First-principles data

1. Rh5CoAl4 (space group P4/mmm, #123), (110)-oriented surface, 8.3 Å thick: N12 workfunction 4.50 eV
2. LiFeO3 (space group Pnna, #52), (100)-oriented surface, 4.8 Å thick: PBEsol (remark: not the ground state) workfunction 6.35 eV
3. Au4InSn2 (space group Pbam, #55), (010)-oriented surface, 10.4 Å thick: HSE06 workfunction 4.45 eV
4. Ca2MgRh3, (10-10)-oriented film, with a thickness of about 10 Å, orientation given in the ordered crystal's own axes: HISS workfunction 2.96 eV
5. YMn2GeSi, (100)-oriented film, around 8 Å in thickness: HSE03 (remark: doubtful) workfunction 4.20 eV
6. Mg3PdAu (space group Cmcm, #63), (010)-oriented surface, 7.9 Å thick: r2SCAN+rVV10 workfunction 3.33 eV
7. HfTi2N2 (space group Immm, #71), (100)-oriented surface, 4.6 Å thick: HSE06 workfunction 3.18 eV
8. Fe3Pd5 (space group P4/mmm), (110) surface, 3.8 Å film: HSE06 workfunction 4.60 eV
9. CaLa2Te3 (space group P-3m1), (10-10) surface, 11.7 Å film: HSE06 workfunction 3.16 eV
10. Sc3Mo4 (space group I4/mmm, #139), (100)-oriented surface, 4.8 Å thick: r2SCAN workfunction 3.36 eV
11. Ru2CoAl3 (space group P-3m1), (11-20) surface, 10.4 Å film: SOGGA workfunction 4.76 eV
12. CaPdBi, (100)-oriented film, film thickness ~11 Å, plane indexed on the ordered lattice, In replacing the outermost Bi atoms: PBEsol workfunction 3.90 eV
13. ZrNbN (space group P4/nmm), (101) surface, 9.1 Å film: PBEsol workfunction 3.91 eV
14. Sc4RhInGa2 (space group R-3m), (11-20) surface, 11.8 Å film: HSE06 workfunction 3.89 eV
15. YWC2 (space group Pnma, #62), (110)-oriented surface, 4.3 Å thick: WC workfunction 3.76 eV
16. HfPd2Au (space group P4/mmm, #123), (110)-oriented surface, 9.7 Å thick: BLYP workfunction 4.20 eV
17. BaMgPdAl (space group R3m, #160), (11-20)-oriented surface, 11.2 Å thick: PBEsol workfunction 3.10 eV
18. LaInO (space group P4/nmm, #129), (100)-oriented surface, 10.1 Å thick: HISS+SOC (remark: doubtful) workfunction 2.26 eV
19. RuNi4Al5 (space group P4/mmm, #123), (110)-oriented surface, 8.2 Å thick: r2SCAN+rVV10 workfunction 4.88 eV
20. La6GeTe3S2 (space group C2/m, #12), (010)-oriented surface, 19.3 Å thick: r2SCAN+D3(BJ)-ATM+SOC workfunction 2.40 eV
21. ScPd7As2 (space group I4/mmm, #139), (100)-oriented surface, 6.0 Å thick: PBEsol workfunction 4.46 eV
22. Pd4Au5 (space group I4/mmm), (100) surface, 4.3 Å film: r2SCAN workfunction 4.83 eV
23. BaCaGa (space group P4/nmm, #129), (101)-oriented surface, 4.3 Å thick: vdW-DF3-opt2 workfunction 2.62 eV
24. Y3RuAl3Sn2 (space group P-62m, #189), (10-10)-oriented surface, 6.2 Å thick: r2SCAN workfunction 3.71 eV